| Compound | Space group | Case | Theory | Result |
|---|---|---|---|---|
| zinc-blende indium monophosphide | - | V_In, charge -3, atom: P with 3 In at 2.53 Å, 2.2 Å from the defect | r2SCAN meta-GGA | Bader charge of P (ground state) -0.65 e; change in the Bader charge of P (from the perfect crystal) 0.17 e |
| beta-trisilicon tetranitride | P6_3/m | P_Si–C_Si center, charge -1, atom: P with 4 N at 1.54 to 1.69 Å, part of the defect | r2SCAN meta-GGA | Bader charge of P (ground state) 3.47 e |